First-principles data

At the PBEsol level, a (0001)-oriented film of Ti6Bi2N (slab thickness of about 14 Å, indexed in the ordered cell, Bi atoms nearest the surface replaced with As) shows a total magnetic moment per atom of 0.18 Bohr magnetons per atom.

According to PBEsol, LaNi2GeN (Cmcm) has a density of states N(E) averaged over approximately EF ± 0.2 eV of 0.578 states/eV per atom, a Hill-averaged shear modulus GH of 73.45 GPa, a polycrystalline Young's modulus (Hill) of 190.1 GPa, a Poisson's ratio (Voigt–Reuss–Hill average) of 0.294, a polycrystalline longitudinal elastic wave velocity vl of 5.612 km s⁻¹ and a transverse wave speed cT in a polycrystalline solid of 3.031 km s⁻¹.

At the SevenNet-0 (machine-learned potential) level, the calcium metagermanate(001) surface (C2/c) (8.0 Å thick) shows a γ_surf of 0.95 J/m².

At the r2SCAN+rVV10 level, Cu(Pd) in MgScPd4Ga2 (P4/mmm) (1/16 substitution) shows a density of states N(E) averaged over approximately EF ± 0.4 eV of 0.420 states/eV per atom.

At the LDA level, the (110) surface of Mg4Ga2N (I41/amd) (4.5 Å film) (remark: doubtful) shows a density of states N(E) averaged over approximately EF ± 0.2 eV of 0.285 states/eV per atom.

According to rSCAN, B substituting for Si in BeSiSb2 (I-42d) (1 in 8) has a theoretical max. energy gap near EF of 0.547 eV and a theoretical occupied-unoccupied gap of 0.000 eV.

According to HSE06, Li substituting for Hg (site 2 of 2) in SnHg3Se4 (I-42m) (1 in 12) has a theoretical max. energy gap near EF of 0.552 eV and a theoretical occupied-unoccupied gap of 0.000 eV.

According to HSE06, the InGa2B2P5(11-20) surface (R3m) (3.6 Å thick) has an electron affinity χ of 3.69 eV.

At the mBEEF level, ZrPS (P4/nmm) shows a density of states N(E) averaged over approximately EF ± 0.2 eV of 0.296 states/eV per atom.

At the PBEsol level, Ta(Ti) in TiMo4 (R-3m) (1/7 substitution) shows a density of states N(E) averaged over approximately EF ± 0.4 eV of 0.565 states/eV per atom.

At the PBEsol level, the (010) surface of ScHfAg (Pnma) (9.5 Å film) shows a density of states N(E) averaged over approximately EF ± 0.2 eV of 1.104 states/eV per atom.

At the r2SCAN level, the (100) surface of ScAu8Ag2 (C2/m) (21.4 Å film) shows a γ_surf of 1.06 J/m².

According to MACE-MPA-0 (machine-learned potential), Hf5CN4 (C2/m) has a Hill-averaged shear modulus GH of 156.1 GPa, a polycrystalline Young's modulus (Hill) of 394.7 GPa, a Poisson's ratio (Voigt–Reuss–Hill average) of 0.264, a polycrystalline longitudinal elastic wave velocity vl of 5.996 km s⁻¹, a transverse wave speed cT in a polycrystalline solid of 3.393 km s⁻¹ and a ΘD (elastic) of 493.9 K.

According to HSE06, Ni(Pd) (12-fold site) in YPd5Si (P4/mmm) (1/20 substitution) has a density of states N(E) averaged over approximately EF ± 0.4 eV of 0.135 states/eV per atom.

According to HSE06, TaCoNi2 (I-4m2) has a theoretical E_gap of 0.00 eV.

According to GFN1-xTB (tight binding), V(S)⁰ (site 6 of 8) in W2TiMoS8 (P3m1) (48-atom supercell) has a density of states N(E) averaged over approximately EF ± 0.4 eV of 0.276 states/eV per atom.

At the rVV10 level, a 2D sheet of ZrSn2S5Se (Cm) (2-layer slab) shows a theoretical E_gap of 0.36 eV.

At the r2SCAN level, the CuAl4(10-11) surface (R-3m) (7.3 Å thick) (remark: doubtful) shows a density of states N(E) averaged over approximately EF ± 0.2 eV of 0.303 states/eV per atom.

At the r2SCAN level, La(Hf) (6-fold site) in Ca4Hf4O11 (Pm) (1/8 substitution) (remark: doubtful: two programs disagree under PBEsol) shows an energy of substitution of 1.05 eV.

At the r2SCAN level, the (110) surface of V3W3N4 (P4mm) (4.1 Å film) shows an average distance from each atom to its closest neighbor of 2.054 Å, a slab thickness between the outermost nuclei of 3.382 Å and a closest atom–atom distance of 2.019 Å.

According to PBEsol, a (001)-oriented film of NiPt (thickness ~8 Å, Co replacing the outermost Ni atoms) has a density of states N(E) averaged over approximately EF ± 0.2 eV of 1.554 states/eV per atom, a spin polarisation in the vicinity of the Fermi level of -63.94 % and a maximum spin magnetic moment on a single atom of 2.074 μ_B.

According to PBEsol, the Y4PdAg2Ga(10-10) surface (R-3m) (5.8 Å thick) has a γ_surf of 1.25 J/m².

At the r2SCAN level, ZrTiMo2Si4 (Pmm2) shows a density of states N(E) averaged over approximately EF ± 0.4 eV of 0.608 states/eV per atom.

According to LDA, Sn(Ge) in Ba4Zn3Ge (Pmm2) (1/4 substitution) has a density of states N(E) averaged over approximately EF ± 0.4 eV of 0.863 states/eV per atom.

At the PBEsol level, a (001) film of NiAu2 (about 13 Å thick, with Pd for the outermost Au) shows a total magnetic moment per atom of 0.20 Bohr magnetons per atom.

According to HSE06, LaZn5Ga2 (Immm) has a theoretical E_gap of 0.00 eV.

According to rVV10, MgSnGe2O6 (R3) has a V/N of 13.4 Å^3/atom.

At the PBEsol level, Cd(Au) in SrAu2Ga (P63/mmc) (1/16 substitution) shows an energy of substitution of 0.52 eV.

According to r2SCAN, Ba2CaNBi (P4/mmm) has an a of 5.566 Å, a c of 4.976 Å, a D_calc of 5.792 g/cm^3, an average distance from each atom to its closest neighbor of 2.855 Å and a mean interatomic distance between calcium and its 2 nearest neighbouring atoms of 2.488 Å.

According to SevenNet-0 (machine-learned potential), Cd2TaNbO7 (Cm) has a formation energy of -2.17 eV/atom.

At the r2SCAN level, N(O) (site 4 of 4) in Ba2Nb5O9 (P4/mmm) (1/18 substitution) shows an energy of substitution of 2.60 eV.

According to r2SCAN, the Pt2Pd7(10-10) surface (P-62m) (6.6 Å thick) has a work function of 5.46 eV.